With r2SCAN+rVV10, we obtain for Pd₃Sn (100) on an orthorhombic SrZrO₃ (010) substrate a shortest distance across of 2.19 Å and an interface dipole of 0.938 eV.